r²SCAN run on V3Fe [Pm-3n] finished: a-axis length = 4.615 Å, D_calc = 7.052 g cm⁻³, average nearest-neighbor distance ⟨d_NN⟩ = 2.375 Å, min. V–1NN distance = 2.307 Å, maximum distance from V to its first-shell neighbors = 2.826 Å
HSE run on SrAl2S4 [I422] finished: ΔE_f = -1.61 eV/atom
r²SCAN run on PdNi2Ga [P4/mmm] finished: D_calc = 9.864 g cm⁻³, average nearest-neighbor distance ⟨d_NN⟩ = 2.580 Å, a-axis length = 3.649 Å, c lattice constant = 3.711 Å, ⟨d_NN⟩ (Pd site, 12-fold coordination) = 2.595 Å
WC run on Li2GaAlO4 [I-4] finished: electron effective mass m* = 0.43 m₀
N12 run on As5P3 [P3m1], +3% uniaxial strain along [11-20] finished: electronic density of states near the Fermi level (within about 0.2 eV) = 0.134 states/eV per atom
r²SCAN run on W3Ir [Pm-3n] finished: electronic density of states near the Fermi level (within about 0.2 eV) = 0.879 states/eV per atom, G_VRH = 143.2 GPa, Young's modulus E in the Hill approximation = 376.0 GPa, elastic stiffness c11 = 648.6 GPa, elastic stiffness c12 = 178.2 GPa, elastic stiffness c44 = 101.5 GPa
rigid-ion Morse (force field) run on Ca2Ti2SnSiO10 [C2], +2.25% biaxial strain in the (010) plane (remark: without LO-TO splitting) finished: highest optical phonon frequency at Γ = 921 1/cm
GGA-PBEsol run on Ta2Nb2CN [Imm2], on the lattice of Ta2Mo2CN finished: electron-phonon resistivity at 300 K = 62.1 μΩ-cm
AM05 run on Ba2SrCd2 [P-3m1] finished: V/N = 41.1 Å³/atom
HSE run on Cu2CdGeS2Te2 [C2] finished: V/N = 24.2 Å³/atom
PBEsol+DMFT run on ScZrTi2P2 [I4mm] finished: largest long-lived d-shell local moment in the paramagnetic state = 0.232 Bohr magnetons, largest instantaneous d-shell moment m_inst = 1.648 Bohr magnetons, m*/m_band = 1.170
SevenNet-l3i5 (machine-learned potential) run on Ir2Pt [Immm], on the lattice of Ir2Ni finished: lowest optical-branch frequency at the BZ center (negative for an imaginary mode) = 131.2 1/cm